formula & space group & system & theory & remark & result \\
\hline
niobium vanadium carbide (NbVC) & #156 & (11-20) face, 4.5 Å slab & GGA-PBEsol & - & theoretical E_gap 0.00 eV \\
CdPbSSe & #160 & (11-20) face, 8.3 Å slab & GGA-PBE & - & E_surf 0.22 J m-2 \\
GeSiSn2 & #160 & - & r2SCAN meta-GGA & doubtful: it includes the strain energy of another functional's geometry & formation energy per atom 0.07 eV atom⁻¹ \\
CoSi2 & - & (110) film, about 9 Å thick, with Ti for the outermost Si & GGA-PBEsol & - & average nearest-neighbor distance 2.288 Å; thickness d from the bottommost to the topmost atom 7.879 Å; substituent–host NN distance in the slab 2.300 Å \\
CCr8N3 & #21 & - & GGA-PBEsol & - & volume per atom 9.4 Å³/atom \\
indium gallium aluminum oxide (In2GaAlO6) & #146 & Hg-on-Al substitution, 1/4 substitution & GGA-PBE & - & unit-cell parameter a 5.338 Å; c 14.15 Å; mean distance between the dopant and its 6 nearest neighbours 2.306 Å; relative change in mean atomic volume 5.450 % \\
CoNiSi4 & I41/amd & (110) surface, 7.6 Å film & DFT-LDA & - & workfunction 5.16 eV \\
half-Heusler NiMnSb & F-43m & - & GGA-PBEsol & doubtful: the average over energy may be far from the value at the Fermi level itself, and can even change the other way & spin polarization P close to the Fermi level 68.17 % \\
ClNZn2 & #33 & (100) face, 9.1 Å slab & HSE06 hybrid DFT & - & electron affinity (EA) 3.38 eV \\
Sr2Pb3 & P4/mbm & (100) surface, 16.9 Å film & r2SCAN+D3(BJ) & doubtful: it includes the strain energy of another functional's geometry & E_surf 0.67 J m-2 \\
Fe4Mn3Pt & P4/mmm & - & GGA-PBE & - & volume per atom 12.1 Å³/atom \\
Cd2Co2MgO6Zn & #8 & - & GGA-PBEsol & - & total magnetic moment per atom 0.51 μ_B/atom \\